Calculated properties

LiAuGa2Te4 (I-4) | r2SCAN+rVV10 shifted to the HSE06 gap | n∞: 3.01 | ε_inf: 9.08 | n(589 nm): 3.73 | birefringence Δn at long wavelengths: 0.029 | 589 nm birefringence: 0.016 | photon energy at which the direct absorption coefficient reaches 1 μm⁻¹: 1.58 eV